When Cu3 In1 S4 (#115) is calculated with PBEsol, the volume is 18.7 Å³ per atom.

We ran anisotropic Eliashberg theory in PBEsol on Au1 Hg1 Ra2 (#225) and found that its superconducting temperature by anisotropic Eliashberg theory is 1.7 K.

When Hg1 I2 Li2 Se1 (#36) is calculated with r2SCAN+rVV10, the largest coupling of a longitudinal thickness vibration is 1.7 %, the largest longitudinal piezoelectric strain coefficient is 6.7 pC/N, the largest longitudinal piezoelectric stress coefficient is 0.25 C/m², the largest transverse coefficient e31,f of a clamped film is 0.12 C/m², the largest longitudinal piezoelectric voltage coefficient is 71.6 mV m/N and the largest harvesting figure e31,f²/ε is 0.2 GPa.

When Ba2 Ce1 O5 Rb2 (#5) (temperature: 300) is calculated with Boltzmann equation in r2SCAN, the mean lattice thermal conductivity in r2SCAN at 300 K is 1.73 W/(m K).